r2SCAN+rVV10 predicts that CsCaPuBr6 (space group P-31c) has a magnetic moment of 0.56 Bohr magnetons per atom.
r²SCAN predicts that Au$_{2}$MnZn$_{8}$ (space group Immm, no. 71) has a magnetic moment of 0.30 Bohr magnetons per atom.
r²SCAN gives Fe3Ni6Zn (space group P21/m) a magnetic moment of 1.24 Bohr magnetons per atom.
r2SCAN+rVV10 predicts that NaTlNpCl5 (space group C2/c) has a magnetic moment of 0.50 Bohr magnetons per atom.
r²SCAN gives IrO$_{6}$PuRb (space group C2/m, no. 12) a magnetic moment of 0.09 Bohr magnetons per atom.
r²SCAN predicts that CaLaSn (space group P4/nmm, no. 129) has a magnetic moment of 0.34 Bohr magnetons per atom.
r²SCAN predicts that Co$_{3}$Fe (space group P4/mmm, no. 123) has a magnetic moment of 2.14 Bohr magnetons per atom.
r²SCAN predicts that Ba$_{8}$In$_{2}$Sn (space group C2/m, no. 12) has a magnetic moment of 0.18 Bohr magnetons per atom.
r2SCAN+U predicts that CeO$_{8}$Ta$_{2}$V (space group C2/m, no. 12) has a magnetic moment of 0.25 Bohr magnetons per atom.
r2SCAN+rVV10 predicts that Cl$_{6}$CsLiNb (space group P$\bar{3}$1c, no. 163) has a magnetic moment of 0.11 Bohr magnetons per atom.
r2SCAN+rVV10 gives KCuPaSe3 (space group Cmcm) a magnetic moment of 0.00 Bohr magnetons per atom.
r²SCAN predicts that Ir$_{3}$TiZr$_{2}$ (space group Imma, no. 74) has a magnetic moment of 0.00 Bohr magnetons per atom.